Calculated properties

- hexagonal Ta2GaC(0001) on top of fcc aluminum(111): r²SCAN+rVV10 work per unit area to separate the interface into two free surfaces 3.95 J/m^2, d_min (film–substrate) 2.63 Å, ΔΦ (Ta2GaC relative to Al) 0.927 eV
- P4/nmm LaOF(100) on Fm-3m Mg2Si(111): r²SCAN+rVV10 with HSE06 band edges valence band offset of LaOF with respect to Mg2Si -4.11 eV, conduction band offset of LaOF with respect to Mg2Si 1.74 eV
- Pbcn Mo2C(010) on I4/mmm BaO2(110): r²SCAN+rVV10 d_min (film–substrate) 1.80 Å, potential step due to the interface dipole 2.84 eV
- cubic sodium chloride (100) on top of cubic barium oxide (100), lattice match 2: r²SCAN+rVV10 work per unit area to separate the interface into two free surfaces 0.273 J/m^2, d_min (film–substrate) 2.38 Å, potential step due to the interface dipole 0.686 eV
- cubic SiGe(110) on top of hexagonal tungsten disulfide (0001): r²SCAN+rVV10 work per unit area to separate the interface into two free surfaces 0.270 J/m^2, d_min (film–substrate) 3.27 Å, potential step due to the interface dipole -0.00545 eV
- BiAl0.5Sc0.5O3/LaAl0.75Sc0.25O3 on SrTiO3(001): a dielectric-dependent hybrid+SOC (remark: this method failed a lab check: barrier for electrons) conduction band offset of LaAl0.75Sc0.25O3 with respect to BiAl0.5Sc0.5O3 1.87 eV
- cubic indium phosphide (110) with a L12 CuAu3(110) overlayer: r²SCAN+rVV10 with HSE06 band edges (remark: this method failed a lab check: a barrier's change between two metals on one substrate) electron Schottky barrier 0.382 eV, hole Schottky barrier 1.00 eV
- ordered ZnSe0.25S0.75 (R3m, rhombohedral): r2SCAN E_form -0.94 eV per atom
- trigonal V6C5(0001) on top of bcc tungsten(111): r²SCAN+rVV10 work per unit area to separate the interface into two free surfaces 4.74 J/m^2, d_min (film–substrate) 2.00 Å, ΔΦ (V6C5 relative to W) 1.19 eV
- cubic lanthanum antimonide (100) on top of tetragonal yttrium pyrogermanate (001): r²SCAN+rVV10 d_min (film–substrate) 2.35 Å
- I4mm Pb2ZrTiO6(100) [perovskite (110)] on Fm-3m Rb2Se(110): r²SCAN+rVV10 with HSE06 band edges valence band offset of Pb2ZrTiO6 with respect to Rb2Se -0.961 eV
- cubic gallium phosphide (110) deposited on rhombohedral lanthanum aluminate (10-14): r²SCAN+rVV10 with HSE06 band edges valence band offset of GaP with respect to LaAlO3 3.46 eV, conduction band offset of GaP with respect to LaAlO3 0.429 eV